Calculated properties

## a-InGaZnO$_4$ (cooling rate 3 K/ps), In atom (bonded to 6 O; 3.66 Å from the defect) at interstitial H (charge -1; as H on metal; nearest metals Zn at 1.8 Å, In at 2.0 Å, Zn at 2.1 Å, Ga at 3.1 Å and Ga at 3.4 Å)
HSE06 on r2SCAN geometries results
remark: such values missed their lab check, which had only other elements; a learned potential made the glass; usually not the lowest form at this charge; includes a lasting rearrangement of the glass
C_Q(¹¹⁵In): -241 MHz